formula & case & method & Wiberg index of the Te–O_alc bond to the ligand & smallest Te–O_carboxyl WBI & highest Wiberg bond index for coordination of the ligand's carboxyl oxygen to tellurium & minimum tellurium–hydroxide Wiberg bond index & largest Wiberg index between tellurium and any coordinated OH⁻ & Wiberg bond order between Te and coordinated water \\
\hline
aqueous-phase [Te(C$_6$H$_6$O$_7$)(OH)$_2$(H$_2$O)] & distorted octahedral, singlet, ligand bound by 1 alcohol O and 2 carboxyl O, protonated at carboxyl O ×2; ligand, in any protonation state: citrate & ωB97M-V/SMD//B3LYP-D4 with no outer waters & 0.62 & 0.05 & 0.32 & 0.70 & 0.75 & 0.10 \\